Compound & System & Theory & Remark & Stable defect charge at E_F − E_V = 0, with E_V that of GaN [e] & Lowest-energy charge state with the Fermi level at the GaN CBM [e] \\
\hline
N vacancy near the interface of Si₃N₄ deposited on the polar faces of GaN & 3.7 Å into the amorphous Si3N4 from interface 2, the N face, (000-1), of GaN against Si3N4, at a site bonded to 3 Si & HSE06 & one site in one model; shallow levels aren't counted; includes a wider rearrangement of the stack; the carrier is trapped on other atoms nearby & 3 & -1 \\